Computed values

W2GeSi3 [Amm2] by LDA (remark: doubtful: it includes the strain energy of another functional's geometry) -> E_f -0.31 eV/atom
TaV2CN2 [Cm] by HSE06 (remark: doubtful: it includes the strain energy of another functional's geometry) -> E_f -0.88 eV/atom
Nb4GaC2P [P-6m2] by r2SCAN -> E_f -0.78 eV/atom
B2CS [I-42d] by PET-OMat-S (machine-learned potential) -> E_f -0.20 eV/atom
In2Ga2STe3 [P3m1] by r2SCAN+D3(BJ) -> E_f -0.49 eV/atom
BaBe2P2 [I4/mmm] by LDA (remark: doubtful: it includes the strain energy of another functional's geometry) -> E_f -0.76 eV/atom
YZrB4 [P6/mmm] by RPA@r2SCAN -> E_f -0.86 eV/atom
Sr2SbH [P4/nmm] by PET-MAD-S 1.6 (machine-learned potential) -> E_f -1.08 eV/atom
Mg2CdZn2Se5 [I-4m2] by MACE-MPA-0 (machine-learned potential) -> E_f -0.91 eV/atom
CdAgRhH6 [F-43m] by RPA@r2SCAN -> E_f 0.12 eV/atom
NaZn2AlTe4 [I-42m] by PET-OMat-S (machine-learned potential) -> E_f -0.54 eV/atom
NbPt [Pmma] by r2SCAN -> E_f -0.70 eV/atom
CdZnIn4O8 [F-43m] by rSCAN (remark: doubtful: it includes the strain energy of another functional's geometry) -> E_f -1.75 eV/atom
Sn11C [P3m1] by optPBE-vdW -> E_f 0.33 eV/atom
La4SnSe3 [I4/mmm] by rev-vdW-DF2 -> E_f -1.72 eV/atom
AlGa3GeSb2Te [Cm] by r2SCAN+D3(BJ) -> E_f -0.22 eV/atom
MgIr2In [Fm-3m] by r2SCAN -> E_f -0.32 eV/atom
La4Al4SeS [C2/m] by PBEsol -> E_f -1.11 eV/atom
NaAgCd4Ga2Se8 [Pm] by MACE-MPA-0+D3(BJ) (machine-learned potential) -> E_f -0.61 eV/atom
SrCaCu2 [Amm2] by PET-OMat-S (machine-learned potential) -> E_f -0.11 eV/atom
CdZn3SnO6 [R3m] by SevenNet-0+D3(BJ) (machine-learned potential) -> E_f -1.39 eV/atom
rhenium selenide sulfide [P2/m] by r2SCAN+rVV10 -> E_f -0.49 eV/atom
Mg3HgTe4 [P-43m] by PBEsol -> E_f -0.65 eV/atom
In4GaP4Bi [Imm2] by PET-OMat-S (machine-learned potential) -> E_f -0.16 eV/atom
Mg2ScSn [P4/mmm] by RPA@r2SCAN -> E_f -0.41 eV/atom
Ba3RaPd2O6 [C2] by GAM -> E_f -1.64 eV/atom
RhAsTe [Pca2_1] by r2SCAN -> E_f -0.56 eV/atom
Sc2H2FBr3 [P3m1] by r2SCAN+D3(BJ) -> E_f -1.93 eV/atom
CoNi2Ag [R-3m] by r2SCAN+rVV10 (remark: doubtful: it includes the strain energy of another functional's geometry) -> E_f 0.22 eV/atom
PtCl3I [C2/m] by PET-OMAD-S+D3(BJ) (machine-learned potential) -> E_f -0.56 eV/atom
Ti3VAl2C2 [P3m1] by optB88-vdW (remark: doubtful: it includes the strain energy of another functional's geometry) -> E_f -0.72 eV/atom
Sr2NbO4 [I4/mmm] by HSE06 -> E_f -2.82 eV/atom